Simulation summary

According to r²SCAN, a neutral vacant oxygen site (Va_O) (site 2 of 3) in IrVO5 in C2/c (28-atom simulation cell) has a density of states within about 0.4 eV of the Fermi level of 0.408 states/eV per atom. At the r²SCAN level, a neutral vacant zinc site (VZn) in Zn3Zr in P6_3/mmc (24-atom simulation cell) shows a density of states within about 0.4 eV of the Fermi level of 0.417 states/eV per atom. According to PBEsol+D3(BJ), an arsenic atom occupying a selenium lattice site (AsSe) (site 3 of 7) in Ga6In2Se7S in P3m1 (sublattice concentration 1/21) (remark: doubtful: it includes the strain energy of another functional's geometry) has a substitution energy of 1.4 eV. At the r²SCAN level, Cu3CaSi2Ge2O12 in C2/m shows a shear modulus (Hill average) of 160.3 GPa, a Young's modulus (Hill average) of 397.4 GPa, a largest spin moment on one atom of 0.687 μB, an energy of mixing from CaCu3Ge4O12 and CaCu3Si4O12 in the Im-3 structure of 7.886 meV/atom, a Poisson's ratio (Hill average) of 0.240 and a longitudinal speed of sound in a polycrystal of 8.951 km/s. At the r²SCAN level, Mg3Si2 in P4_32_12 shows a lattice constant a of 5.251 Å, a lattice constant c of 13.59 Å, a density of 2.288 g/cm³, a mean distance to the nearest neighbour of 2.611 Å and a shortest distance between two atoms of 2.414 Å. According to r2SCAN+D4, the (100) surface of CaMgP in I4/mmm (4.1 Å film) has a surface energy of 0.9 J/m2. At the optPBE-vdW level, a zinc atom occupying a platinum lattice site (ZnPt) in Ni5PdPtFe in Amm2 (sublattice concentration 1/4) shows a density of states within about 0.4 eV of the Fermi level of 1.142 states/eV per atom, a net spin moment of the cell of 24.58 μB and a largest spin moment on one atom of 2.932 μB. At the HSE06 level, a nickel atom occupying a cadmium lattice site (NiCd) in wurtz-stannite CdAg2SiS4 (sublattice concentration 1/4) shows a lattice constant a of 7.682 Å, a lattice constant b of 7.031 Å, a lattice constant c of 6.542 Å, a mean distance from the doped site to its 4 nearest neighbours of 2.356 Å and a change in volume per atom of -1.924 %.